DFT results

Q: What does r2SCAN, against HSE06's band edges give for a Sb-for-Se substitution (SbSe) in monoclinic ZnCu2SiTe2Se2 [C2]?
A: The depth ΔE of the deepest defect level from the closer of E_c and E_v is 0.35 eV.

Q: What does r2SCAN+rVV10, against HSE06's band edges give for a H interstitial (H_{i}) in tetragonal AlCd2AgTe4 [I-42m]?
A: The depth ΔE of the deepest defect level from the closer of E_c and E_v is 0.87 eV, the position of the defect's donor level below E_CBM is 0.87 eV, the acceptor CTL w.r.t. VBM is 0.96 eV and the formation energy of interstitial H⁺ with the Fermi level at the valence band maximum is 0.94 eV.